DFT-r2SCAN run on Y5GaGe3 [Cm, no. 8] finished: mean atomic volume = 24.0 Å³/atom
DFT-r2SCAN run on Ba3RhC3N3 [P63/m], (0001) surface, 5.7 Å film finished: electron affinity = 1.42 eV
HISS run on Ca2MnI6 [R-3, no. 148], 2D sheet, thickness 1 layer finished: electron affinity = 2.57 eV
DFT-HSE06 run on zinc-blende tin carbide finished: calculated band gap = 1.58 eV
MACE-MPA-0 (machine-learned potential) run on Nb4VC5 [C2/m, no. 12] (remark: without LO-TO splitting) finished: highest Γ-point phonon frequency = 659 cm^-1
PBEsol+DMFT run on TlCuBiCl6 [C2, no. 5], (100) face, slab thickness = 10.4 Å (remark: doubtful: the run may have ended in a false, metastable or unconverged electronic or spin state) finished: largest screened d-shell local moment in the paramagnetic phase = 0.974 μB, max. d-shell μ_inst = 0.990 μB
DFT-r2SCAN run on FeIr2 [P21/m, no. 11], neutral iron vacancy, Ir-rich limit, 24-atom supercell (remark: doubtful: it includes the strain energy of another functional's geometry) finished: E_f = 1.61 eV
DFT-PBEsol run on YIrGa [Pnma], (001) surface, 3.8 Å film finished: surface energy σ = 1.41 J/m2
DFT-r2SCAN run on HfRu2Si2 [I4/mmm, no. 139], (100) face, slab thickness = 4.0 Å finished: surface energy σ = 2.37 J/m2
HISS run on ZrNb2C2, (100)-oriented film, thickness: approx. 10 Å, indexing: ordered cell, substitution: Si for outermost C finished: E_vac − EF = 4.60 eV
DFT-PBEsol run on In7P5Sb2 [P1, no. 1], cadmium substitutional on indium (site 1 of 7), site fraction 1/14 finished: calculated electronic gap between occupied and empty levels = 0.000 eV
DFT-r2SCAN run on Ba2AgSbO6 [I4/m, no. 87], (100) face, slab thickness = 5.6 Å finished: ionization energy = 5.50 eV